Computed values

Interstitial P diffusion in RhSi (rhodium silicide) [Pnma, #62] (kick-out configuration with P in place of Si at the energy minimum, transport along the fastest axis [010]) was studied in r2SCAN+rVV10 + harmonic transition-state theory on rescaled r2SCAN geometries and vibrations (remark: not checked against measurements; the lowest interstitial has a host atom off its site, which may take a high barrier to reach; in the undisturbed crystal it would dissolve less, bind to vacancies more strongly and perhaps move faster; one saddle of the network is mostly a move of host atoms, with an assumed prefactor; one hop wasn't confirmed by a DFT saddle, so a barrier may be higher; most of the impurity would be trapped at vacancies, so a measured diffusivity would be lower; reaching this path from the most stable site may cost more), where its log10 of the diffusivity in m²/s (100 °C) equals -21.3, its log10 of the diffusivity in m²/s (400 °C) equals -15.2, its log10 of the diffusivity in m²/s (800 °C) equals -12.4, its activation energy of diffusion (Arrhenius slope at 400 °C) equals 1.01 eV and its log10 of the diffusion prefactor D0 in m²/s (400 °C) equals -7.6. Interstitial Ar diffusion in MoN (molybdenum nitride) [Pnma, #62] (kick-out configuration with Ar in place of N at the energy minimum, transport along the fastest axis [010]) was studied in r2SCAN + harmonic transition-state theory (remark: not checked against measurements; the small cell strains the interstitial, raising its energy; the barrier along one axis is at rougher settings; one hop wasn't confirmed by a DFT saddle, so a barrier may be higher; most of the impurity would be trapped at vacancies, so a measured diffusivity would be lower), where its log10 of the diffusivity in m²/s (100 °C) equals -37.2, its log10 of the diffusivity in m²/s (400 °C) equals -23.9, its log10 of the diffusivity in m²/s (800 °C) equals -17.8, its activation energy of diffusion (Arrhenius slope at 400 °C) equals 2.20 eV and its log10 of the diffusion prefactor D0 in m²/s (400 °C) equals -7.5. Within PBEsol + harmonic transition-state theory on rescaled r2SCAN geometries and vibrations, an additional O atom in a-Ni55W45 (average over simulation cells, without tunneling correction) (remark: not checked against measurements; the glass itself settled at a site, which makes this unsure; a cell of the glass isn't fully settled; the settled glass's own saddles weren't calculated, which makes the barrier unsure; a most stable site has a host atom moved to another place, and a lower one may have been missed; for H in metallic glasses such barriers are mostly above the measured ones; a learned potential made the glass; may be off by several orders of magnitude) is found to have a log10 of the diffusivity in m²/s (25 °C) of -39.4, a log10 of the diffusivity in m²/s (100 °C) of -32.9 and a log10 of the diffusivity in m²/s (400 °C) of -21.3. Within r2SCAN + harmonic transition-state theory, interstitial C diffusion in ZrSi2 (zirconium silicide) [Cmcm, #63] (along [001], the fastest diffusion direction) (remark: not checked against measurements; the barrier within one plane is at rougher settings; the barrier for three-dimensional diffusion is at rougher settings; one hop wasn't confirmed by a DFT saddle, so a barrier may be higher; most of the impurity would be trapped at vacancies, so a measured diffusivity would be lower) is found to have a log10 of the diffusivity in m²/s (100 °C) of -21.5, a log10 of the diffusivity in m²/s (400 °C) of -14.5, a log10 of the diffusivity in m²/s (800 °C) of -11.3, an activation energy of diffusion (Arrhenius slope at 400 °C) of 1.15 eV and a log10 of the diffusion prefactor D0 in m²/s (400 °C) of -5.9. Within PBEsol + harmonic transition-state theory on rescaled r2SCAN geometries and vibrations, interstitial I diffusion in TiSi (titanium silicide) [Pnma, #62] (kick-out configuration with I in place of Si at the energy minimum, transport along the fastest axis [100]) (remark: not checked against measurements; the lowest interstitial has a host atom off its site, which may take a high barrier to reach; in the undisturbed crystal it would dissolve less, bind to vacancies much more strongly and perhaps move faster; the small cell strains the interstitial, raising its energy; the small cell strains the saddle, raising its energy; one saddle of the network is mostly a move of host atoms, with an assumed prefactor; most of the impurity would be trapped at vacancies, so a measured diffusivity would be lower) is found to have a log10 of the diffusivity in m²/s (100 °C) of -34.5, a log10 of the diffusivity in m²/s (400 °C) of -22.0, a log10 of the diffusivity in m²/s (800 °C) of -16.3, an activation energy of diffusion (Arrhenius slope at 400 °C) of 2.07 eV and a log10 of the diffusion prefactor D0 in m²/s (400 °C) of -6.5. Within PBEsol + harmonic transition-state theory on rescaled r2SCAN geometries and vibrations, S migration by the interstitial mechanism in RuO2 [P42/mnm] (in the fastest direction, nearly isotropic) (remark: not checked against measurements; run without spin, though r2SCAN would give the crystal moments; a lower path may have been missed; most of the impurity would be trapped at vacancies, so a measured diffusivity would be lower) is found to have a log10 of the diffusivity in m²/s (100 °C) of -20.5, a log10 of the diffusivity in m²/s (400 °C) of -14.2, a log10 of the diffusivity in m²/s (800 °C) of -11.2, an activation energy of diffusion (Arrhenius slope at 400 °C) of 1.07 eV and a log10 of the diffusion prefactor D0 in m²/s (400 °C) of -6.2. Interstitial B diffusion in WC (tungsten carbide) [P-6m2, #187] (migrating boron ejects and replaces a lattice carbon atom, in the [001] direction, where transport is slowest) was studied in PBEsol + harmonic transition-state theory on rescaled r2SCAN geometries and vibrations (remark: not checked against measurements; a lower path may have been missed), where its log10 of the diffusivity in m²/s (100 °C) equals -81.4, its log10 of the diffusivity in m²/s (400 °C) equals -47.7, its log10 of the diffusivity in m²/s (800 °C) equals -32.1, its activation energy of diffusion (Arrhenius slope at 400 °C) equals 5.60 eV and its log10 of the diffusion prefactor D0 in m²/s (400 °C) equals -5.8. Interstitial Br diffusion in Ti5Si3 (titanium silicide) [P63/mcm, #193] (along [001], the fastest diffusion direction) was studied in r2SCAN + harmonic transition-state theory (remark: not checked against measurements; one saddle of the network is mostly a move of host atoms, with an assumed prefactor), where its log10 of the diffusivity in m²/s (100 °C) equals -44.5, its log10 of the diffusivity in m²/s (400 °C) equals -27.6, its log10 of the diffusivity in m²/s (800 °C) equals -19.8, its activation energy of diffusion (Arrhenius slope at 400 °C) equals 2.81 eV and its log10 of the diffusion prefactor D0 in m²/s (400 °C) equals -6.6. Interstitial P diffusion in Ni3Si (nickel silicide) [Pm-3m, #221] (the diffusing phosphorus pushes a host nickel atom off its site and takes its place along the way) was studied in r2SCAN + harmonic transition-state theory (remark: not checked against measurements; the small cell strains the interstitial, raising its energy; the small cell strains the saddle, raising its energy; one saddle of the network is mostly a move of host atoms, with an assumed prefactor; one hop wasn't confirmed by a DFT saddle, so a barrier may be higher; most of the impurity would be trapped at vacancies, so a measured diffusivity would be lower), where its log10 of the diffusivity in m²/s (100 °C) equals -14.5, its log10 of the diffusivity in m²/s (400 °C) equals -11.3, its log10 of the diffusivity in m²/s (800 °C) equals -9.8, its activation energy of diffusion (Arrhenius slope at 400 °C) equals 0.53 eV and its log10 of the diffusion prefactor D0 in m²/s (400 °C) equals -7.3. Within r2SCAN+rVV10 + harmonic transition-state theory on rescaled r2SCAN geometries and vibrations, interstitial He diffusion in Ti [P63/mmc, #194] (along [001], the fastest diffusion direction) (remark: not checked against measurements) is found to have a log10 of the diffusivity in m²/s (100 °C) of -9.9, a log10 of the diffusivity in m²/s (400 °C) of -7.8, a log10 of the diffusivity in m²/s (800 °C) of -6.8, an activation energy of diffusion (Arrhenius slope at 400 °C) of 0.34 eV and a log10 of the diffusion prefactor D0 in m²/s (400 °C) of -5.2. Ar migration by the interstitial mechanism in Ta [Im-3m] was studied in RPBE + harmonic transition-state theory on rescaled r2SCAN geometries and vibrations (remark: not checked against measurements; most of the impurity would be trapped at vacancies, so a measured diffusivity would be lower), where its log10 of the diffusivity in m²/s (100 °C) equals -13.7, its log10 of the diffusivity in m²/s (400 °C) equals -10.7, its log10 of the diffusivity in m²/s (800 °C) equals -9.4, its activation energy of diffusion (Arrhenius slope at 400 °C) equals 0.50 eV and its log10 of the diffusion prefactor D0 in m²/s (400 °C) equals -7.0.